Task: estimate the transition-state theory on HSE06-D3(BJ)//r2SCAN+rVV10 result for the etch step (*O)SiF3 + HCl(g) → *OH + SiClF3(g) (HCl breaking the last Si-O back bond; once the site has reacted with 2 HF) on α-quartz SiO2(10-10) with 7.6 vicinal silanols per nm² (computational cell spanning 1.31 nm² in the surface plane) (remark: r2SCAN+rVV10 missed its lab check on barriers; a higher saddle may lie on the way).
Answer: log10 of the forward rate per vacant site (s⁻¹) from the gas at a reactant partial pressure of 1 Torr and 25 °C -16.9, log10 of the forward rate per vacant site (s⁻¹) from the gas at a reactant partial pressure of 1 Torr and 250 °C -8.9, log10 of the forward rate per vacant site (s⁻¹) from the gas at a reactant partial pressure of 1 Torr and 600 °C -4.5, log10(k/s⁻¹) for barrier crossing from the adsorbed state at 25 °C -12.7, log10(k/s⁻¹) for barrier crossing from the adsorbed state at 250 °C -2.2 and log10(k/s⁻¹) for barrier crossing from the adsorbed state at 600 °C 3.4